First-principles data

r2SCAN run on CeN6W2Y in Cm, #8 finished: density = 9.19 g/cm^3, atomisation energy per atom = 6.46 eV atom⁻¹, total density of states (TDOS) at E_F = 0.19 per eV per atom
r²SCAN+rVV10 run on I2Rb3 in I4/m, #87 finished: density = 3.03 g/cm^3, atomisation energy per atom = 2.31 eV atom⁻¹
HSE06 run on lithium metaantimonate in R3c, #161 finished: net magnetization = 0.00 μB/atom
G₀W₀@r²SCAN run on RbInH2 in I41/amd finished: minimum direct gap from r²SCAN-based G₀W₀ = 1.38 eV, lowest direct bandgap relative to the fundamental bandgap (one-shot GW from r2SCAN) = 0.00 eV